Computed values

Task: estimate the LAK result for Pb substituting for Cu in Cu2Al3 [P-3m1] (1 in 12) (remark: doubtful: it includes the strain energy of another functional's geometry).
Answer: ΔE_sub 3.90 eV

Task: estimate the HSE result for an arsenic substitutional on tantalum (As_Ta) (site 2 of 2) in triclinic bismuth tantalate (25% As).
Answer: unit cell dimension a 5.552 Å, unit cell dimension b 7.606 Å, length of lattice vector c 7.667 Å, average bond length at the dopant site (6 nearest neighbors) 1.848 Å and per-atom volume change ΔV/V0 -4.252 %

Task: estimate the r2SCAN+SOC result for a cadmium substitutional on indium (Cd_In) in HgIn2PbCl4 [C2/m, monoclinic] (1 in 6).
Answer: computed largest eigenvalue gap in the neighborhood of the Fermi level 0.788 eV and computed E_gap (HOMO-LUMO) 0.000 eV

Q: What does PET-OMat-S (machine-learned potential) give for Co5Ge3 [P63/mcm, hexagonal]?
A: The lowest optical phonon frequency at Γ (imaginary shown as negative) is 46.80 cm^-1.

Q: What does r²SCAN give for a neutral vacancy on the carbon sublattice (V_C) (site 3 of 3) in Ge7Si2C3 [Cm, monoclinic] (36-atom cell, from the pure elements)?
A: The ΔEf is -0.35 eV.

Task: estimate the r2SCAN+D3(BJ) result for a copper substitutional on silicon (Cu_Si) in Sr2Ir2GaSi [P4mm, tetragonal] (1 in 4).
Answer: density of states within about 0.4 eV of the Fermi energy 0.378 states/eV per atom

Task: estimate the GGA-PBEsol result for the Na2IrO4 (001) surface [C2/m, monoclinic] (10.4 Å film).
Answer: density of states within about 0.2 eV of the Fermi energy 0.602 states/eV per atom, spin polarization P close to the Fermi level 89.68 % and highest spin moment of any atom 0.455 μB

Q: What does r²SCAN give for the barium vanadium sulfide (110) surface [C2221, orthorhombic] (17.2 Å film)?
A: The magnetic moment is 0.20 μB/atom.

Task: estimate the AM05 result for a neutral O vacancy in a sheet of Y2OBr2 (20-atom cell) (remark: doubtful).
Answer: work function 4.12 eV

Q: What does r²SCAN give for a neutral vacancy on the calcium sublattice (V_Ca) in Ca2Pt3CuAl4 [P-4m2, tetragonal] (30-atom cell)?
A: The mean outward displacement of first-shell atoms from the defect site is -0.025 Å and the maximum atomic displacement in the host lattice is 0.178 Å.

Task: estimate the r2SCAN+D3(BJ) result for the Rh2CuAl (110) surface [Fm-3m, cubic] (10.4 Å film).
Answer: work function 4.90 eV

Q: What does GGA-PBEsol give for GeSi3C3Sn [Amm2, orthorhombic]?
A: The lowest optical phonon frequency at Γ (imaginary shown as negative) is 93.16 cm^-1.

Q: What does PBEsol+D3(BJ) give for a nanosheet of δ-gallium selenide [P63mc, hexagonal] (1 layer)?
A: The heat of formation is -0.43 eV atom⁻¹.

Q: What does DFT-LDA give for the BaNiGe (010) surface [Pnma, orthorhombic] (4.2 Å film) (remark: doubtful: it includes the strain energy of another functional's geometry)?
A: The surface formation energy is 1.17 J/m^2.

Task: estimate the GGA-PBEsol result for the (010) surface of Ba2AgIn2 [C2/m] (10.4 Å film).
Answer: density of states within about 0.2 eV of the Fermi energy 0.732 states/eV per atom

Task: estimate the r²SCAN result for a neutral tungsten-on-molybdenum antisite (W_Mo) in TaWMo2 [P4/mmm, tetragonal] (32-atom cell).
Answer: maximum atomic displacement in the host lattice 0.005 Å

Task: estimate the GGA-PBEsol result for a tantalum substitutional on titanium (Ta_Ti) in a sheet of titanium disulfide (25% Ta).
Answer: density of states within about 0.4 eV of the Fermi energy 0.382 states/eV per atom

Q: What does GGA-PBEsol give for Cs2AsBr5 [I4mm]?
A: The computed largest eigenvalue gap in the neighborhood of the Fermi level is 2.519 eV and the computed E_gap (HOMO-LUMO) is 2.519 eV.

Task: estimate the HSE result for a (110) film of Ba3Zn2Ge4 (about 8 Å thick (on the ordered crystal's own axes), with Hg for the outermost Zn).
Answer: computed band gap 0.00 eV

Task: estimate the DFT-LDA result for the Sc3SiSe2 (100) surface [Immm, orthorhombic] (7.6 Å film).
Answer: density of states within about 0.2 eV of the Fermi energy 0.534 states/eV per atom

Task: estimate the BEEF-vdW result for a neutral yttrium-on-lanthanum antisite (Y_La) in La2YO3 [P-3m1, trigonal] (24-atom cell).
Answer: density of states within about 0.4 eV of the Fermi energy 0.443 states/eV per atom

Task: estimate the GGA-PBEsol result for a tellurium substitutional on phosphorus (Te_P) (9-fold site) in MgCo6P4 [P-6m2, hexagonal] (1 in 12).
Answer: ΔE_sub 3.63 eV

Task: estimate the r²SCAN result for the LaY4Au5 (110) surface [P4/mmm, tetragonal] (7.5 Å film).
Answer: density of states within about 0.2 eV of the Fermi energy 0.767 states/eV per atom

Q: What does r2SCAN+D4 give for calcium oxide?
A: The computed largest eigenvalue gap in the neighborhood of the Fermi level is 4.197 eV and the computed E_gap (HOMO-LUMO) is 4.197 eV.
As measured, it has a band gap of 6.9 eV (rocksalt).